Task: estimate the transition-state theory on rev-vdW-DF2//r²SCAN+rVV10 result for the reaction [C6H5N]H* + HfCp2Cl2 → [C6H5N]Hf(C5H5)2Cl* + HCl (HfCp2Cl2 = dichlorobis(cyclopentadienyl)hafnium) at a full inhibitor layer of aniline (bound by aniline → C6H6N* + ½ H2; 2.0 per nm²) on clean (110) surface of tungsten (1.48 nm² cell, gas at 10 Pa) (remark: not checked against measurements; from a constrained structure, not a true saddle; with estimated vibrations).
Answer: log k (base 10, k in s⁻¹) for the surface reaction from the adsorbed state at 250 °C 2.8

Q: What does transition-state theory on HSE06-D3(BJ)//r²SCAN+rVV10 give for the reaction NH2* + butanal → N=C4H8* + H2O on amorphous Si3N4 with surface densities of 4.3 NH2 and 4.3 NH per nm² (1.16 nm² cell, gas at 10 Pa) (remark: r2SCAN+rVV10 missed its lab check on sticking probabilities; its edge-sharing tetrahedra may be unusually reactive; one patch of a glass that a learned potential made; the slab has a lower form; with estimated vibrations)?
A: The log k (base 10, k in s⁻¹) for the surface reaction from the adsorbed state at 250 °C is -2.8.

Q: What does transition-state theory on HSE06-D3(BJ)//r²SCAN+rVV10 give for the reaction O-H* + SiH2(NEt2)2 → O-SiH(NEt2)2* + H2 (SiH2(NEt2)2 = bis(diethylamino)silane) on amorphous SiO2 with 4.1 OH per nm² (1.45 nm² cell, gas at 10 Pa) (remark: r2SCAN+rVV10 missed its lab check on sticking probabilities; one patch of a glass that a learned potential made; the adsorbed and transition states count from slightly different forms of the surface; the slab has a lower form; with estimated vibrations)?
A: The log k (base 10, k in s⁻¹) for the surface reaction from the adsorbed state at 250 °C is -2.2.

Q: What does transition-state theory on optB88-vdW//r²SCAN+rVV10 give for the reaction HfCl4 → HfCl3* + Cl* at a full inhibitor layer of acetylacetone (enol) (bound by Hacac → C5H7O2* + ½ H2; 2.7 per nm²) on clean (0001) surface of cobalt (1.47 nm² cell, gas at 10 Pa) (remark: not checked against measurements; from a constrained structure, not a true saddle; the inhibitors move aside, over an unknown barrier; the top may be a constrained point on the way into the layer; with estimated vibrations)?
A: The log k (base 10, k in s⁻¹) for the surface reaction from the adsorbed state at 250 °C is 11.9.

Q: What does transition-state theory on optB88-vdW//r²SCAN+rVV10 give for the reaction [C4H7O]* + MoCl5 → Cl* + [C4H7O]MoCl4* at a full inhibitor layer of butanal (bound by butanal → C4H7O* + ½ H2; 5.9 per nm²), less one molecule per cell, on clean (110) surface of molybdenum (1.54 nm² cell, gas at 10 Pa) (remark: not checked against measurements; each molecule is taken to wait as the bound ion; from a constrained structure, not a true saddle; the adsorbed precursor is ionized, so this holds only at about one per cell; the rate leaves out the wait in a deeper state, so may be far too fast; the top may be a constrained point on the way into the layer; with estimated vibrations)?
A: The log k (base 10, k in s⁻¹) for the surface reaction from the adsorbed state at 400 °C is 9.5.

Task: estimate the transition-state theory on rev-vdW-DF2//r²SCAN+rVV10 result for the reaction [C2H6N]* + Mo(C6H6)2 → [C2H6N]Mo(C6H6)* + C6H6 at a full inhibitor layer of bis(dimethylamino)dimethylsilane (bound by SiMe2(NMe2)2 → SiC4H12N* + C2H6N*; 1.1 per nm²) on clean TiN(100) (1.78 nm² cell, gas at 10 Pa) (remark: not checked against measurements; from a constrained structure, not a true saddle; its electronic state is in doubt; the true top may be higher; with estimated vibrations).
Answer: log k (base 10, k in s⁻¹) for the surface reaction from the adsorbed state at 250 °C -6.7

Q: What does transition-state theory on rev-vdW-DF2//r²SCAN+rVV10 give for the reaction Hf(NMe2)4 → HfC8H24N4(H)* (in which the surface's O-H bond parts, with what it took from the surface in brackets; Hf(NMe2)4 = tetrakis(dimethylamido)hafnium) at a full inhibitor layer of 3-hexyne (bound by hexyne + H* → C6H11*; 2.5 per nm²), less one molecule per cell, on a-HfO2 (6.7 OH/nm²) (1.19 nm² cell, gas at 10 Pa) (remark: not checked against measurements; an unconfirmed saddle; one patch of a glass that a learned potential made; with estimated vibrations)?
A: The log k (base 10, k in s⁻¹) for the surface reaction from the adsorbed state at 250 °C is 9.7.

Task: estimate the transition-state theory on rev-vdW-DF2//r²SCAN+rVV10 result for the reaction Mo(NMe2)4 → Mo(NMe2)3* + NMe2* (with further changes of bonds; Mo(NMe2)4 = tetrakis(dimethylamido)molybdenum) on OH-covered Cu2O(100) (5.6 bridging OH per nm²), a model for native Cu oxide (1.43 nm² cell, gas at 10 Pa) (remark: this method missed its lab check on sticking probabilities; a lower path may exist; its electronic state is in doubt; with estimated vibrations).
Answer: log k (base 10, k in s⁻¹) for the surface reaction from the adsorbed state at 250 °C 2.7